Simulation summary

compound & space group & method & remark & ΔE_mix vs. Fm-3m Pt and Fm-3m Ir [meV atom⁻¹] \\
\hline
IrPt & P4/mmm & DFT-r2SCAN & doubtful: it includes the strain energy of another functional's geometry & 117.5 \\
Ir3Pt & Pm-3m & PET-OMat-S (machine-learned potential) & - & 85.16 \\